Computed values

According to DFT-HSE06, an interstitial O2 molecule in amorphous In-Ga oxide (In:Ga = 1:5) (remark: a learned potential made the glass; not checked against measurements, and a related check on crystals missed) has a standard deviation over sites beside voids of the effective correlation energy U of 0.37 eV.
At the r2SCAN+rVV10 level, the etch step (*O)3Si(CH3) + HF(g) + H2O(g) → (*O)3SiF + CH4(g) + H2O(g) (HF replacing CH3, with H2O as the proton's relay) on hydroxylated (101) face of α-cristobalite (SiO2) bearing 4.9 Q³ silanols per nm² (lateral cell size: 1.63 nm²) (remark: this method missed its lab check on barriers; a higher saddle may lie on the way; a lower path may exist; other bonds change too) shows an activation energy Ea with respect to the adsorbed reactant state of 2.09 eV, a transition state energy ETS referenced to the free reactants of 0.67 eV and a backward barrier from the surface-bound products of 2.58 eV.